| Formula | Symmetry | Functional | Calculated bandgap [eV] |
|---|---|---|---|
| orthorhombic Lu$_2$TiO$_5$ | Cmcm, orthorhombic | HSE06+D3 | 4.92 |
| K2AgRhBr6 | P-3m1 | hybrid DFT (HSE06) | 2.26 |
| tetragonal Na$_2$LaYF$_8$ | I$\bar{4}$, tetragonal | hybrid DFT (HSE06) | 9.26 |
| NbW2B4 | Immm | DFT (r2SCAN) | 0.00 |